DFT results

Fe7Pt (No. 229)
functional: SevenNet-0 (machine-learned potential)
longitudinal sound speed in the polycrystalline material: 4.845 km s⁻¹
speed of sound (shear waves, polycrystal): 2.272 km s⁻¹
θD from elastic constants: 328.1 K

NiAl2 (No. 71)
functional: PBEsol
lowest q = 0 optical phonon frequency ν_opt (minus sign if imaginary): 204.3 1/cm